[r2SCAN+rVV10] Ta7Pd (Pm-3): computed E_gap = 0.00 eV